Computed values

PBEsol gives triclinic AgGaCl3Br (P1) (uniaxially strained by -1% along [100]) a calculated direct gap Eg,dir of 3.030 eV.
HSE06 gives tetragonal NbRhPtZn (I-4m2) a cell volume per atom of 14.8 Å3/atom.
GW (G0W0@r2SCAN) gives hexagonal Cd3SeTe2 (P6_3mc) a calculated electronic band gap of 1.27 eV.
PET-OMAD-S (machine-learned potential) predicts that rhombohedral AlB3N3As (R3m) (remark: without LO-TO splitting) has a maximum zone-center phonon frequency (no LO-TO splitting) of 1120 cm⁻¹.
PBEsol predicts that stannite Ag2CdGeSe4 (I-42m) has a cell volume per atom of 25.7 Å3/atom.
PBEsol gives tetragonal Pt2AuCu (P4/mmm) a wavenumber of the lowest-lying optical phonon at the Brillouin zone centre (negative if imaginary) of 70.70 cm⁻¹, a basal-plane resistivity due to electron-phonon scattering at 300 K of 5.853 micro-ohm cm, an e-ph resistivity at 300 K (I ∥ c) of 6.535 micro-ohm cm, a λep of 0.262 and an electron mean free path λ (300 K) of 15.48 nm.
r²SCAN gives rhombohedral SrAlInSnO6 (R3) (remark: without LO-TO splitting) a maximum zone-center phonon frequency (no LO-TO splitting) of 605 cm⁻¹.
PBEsol predicts that hexagonal La3CuSnSe7 (P6_3) has a calculated electronic band gap of 1.16 eV.
r2SCAN+D3(BJ)-ATM predicts that rhombohedral MgAgCl3 (R-3) ((0001) in-plane biaxial strain of +1.5%) has a strain energy Es of 1.950 meV/atom and a half-trace of the in-plane stress tensor (compression negative) of 0.961 GPa.
PBEsol gives SrSn2TeS2 (C2) a calculated electronic band gap of 0.31 eV.
r²SCAN gives hexagonal Ta2Ti3N5 (P-6m2) (in the Ta2W3N5 lattice) a mean nearest-neighbor separation of 2.196 Å and a Ti-site bond length averaged over the 6 nearest neighbours of 2.193 Å.
r²SCAN predicts that Sr4B2O6BrCl (P3m1) (on the lattice of Ba4B2O6BrCl) has a mean nearest-neighbor separation of 2.001 Å and an avg. 1NN shell distance (Sr site) of 2.721 Å.